Simulation summary

| Compound | System | Method | Remark | Potential energy U, with U = 0 for the slab at rest and the projectile infinitely far away [eV] |
|---|---|---|---|---|
| a-SiO₂ surface model carrying 1.4 free OH per square nanometre | one impact of a neutral 5 eV Cl atom, perpendicular impact, aimed 0.34 Å laterally from an O atom 0.6 Å beneath the top and 1.46 Å from a Si atom 1.2 Å beneath the top, 0 K slab, at the instant of greatest force on the projectile | r²SCAN+rVV10 on r²SCAN geometries | not checked against measurements; one trajectory, not a mean; a learned potential made the glass | 1.56 |
| rearranged a-Si₃N₄ + F + NH system | one impact of a neutral 35 eV Ar atom, impinging along the normal, 0.1 Å off the middle of the widest gap between top atoms, lateral distances 0.24 Å to H sitting 1.7 Å below the top and 0.37 Å to N sitting 2.5 Å below the top, 0 K slab, when the force on the projectile peaks | r²SCAN+rVV10 on r²SCAN geometries | not checked against measurements; one trajectory, not a mean; a learned potential made the glass | 10.92 |
| fluorine-terminated silicon (100) in the 2×1 reconstruction (one F at each end of every dimer) | one impact of a neutral 50 eV Ar atom, perpendicular incidence, target point 0.1 Å from the highest Si, line 0.59 Å from F lying 1.5 Å above the top and 0.10 Å from Si lying at the top, substrate at 0 K, snapshot at the projectile's force maximum | r²SCAN+rVV10 on r²SCAN geometries | not checked against measurements; one trajectory, not a mean | 15.65 |
| bare monoclinic HfO2(-111) | one impact of a neutral 50 eV Ar atom, incident at 55° from the normal, on a line that passes 1.49 Å from O 0.6 Å below the top and 0.70 Å from Hf 0.9 Å below the top, slab at 0 K, at the moment of the greatest force on the projectile | PBEsol on r²SCAN geometries | not checked against measurements; one trajectory, not a mean | 25.34 |